Calculated properties

[WC] Ti₂Fe₄SnC (P4/mmm, No. 123) (remark: doubtful): DOS within ~0.2 eV of E_F = 0.327 states/eV per atom
[DFT (PBE)] HfW₂N₃ (I4/mmm, No. 139) (remark: doubtful): DOS within ~0.2 eV of E_F = 0.520 states/eV per atom
[DFT-LDA] AgInSn2 (P-6m2) (remark: doubtful): DOS within ~0.2 eV of E_F = 0.445 states/eV per atom
[WC+SOC] RhTe (P63/mmc): DOS within ~0.2 eV of E_F = 0.617 states/eV per atom
[DFT (PBE)] RuBC (P6̄m2, No. 187): DOS within ~0.2 eV of E_F = 0.731 states/eV per atom, average Fermi velocity = 3.896 10⁵ m/s, DOS spin polarization near E_F = -6.36 %, largest atomic spin magnetic moment = 0.847 μB
[DFT-LDA] AgCdN (P6̄m2, No. 187): DOS within ~0.2 eV of E_F = 0.077 states/eV per atom, G_H = 20.90 GPa, Hill Young's modulus E_H = 58.85 GPa, C11 = 124.7 GPa, C12 = 109.5 GPa, C13 = 55.05 GPa
[r2SCAN meta-GGA] LaPd (Cmcm): DOS within ~0.2 eV of E_F = 0.744 states/eV per atom, average Fermi velocity = 5.121 10⁵ m/s, T_m = 1275 K
[DFT (PBEsol)] NiCu₂Al₃ (P4/mmm, No. 123), on the lattice of PtCu2Al3: DOS within ~0.2 eV of E_F = 0.281 states/eV per atom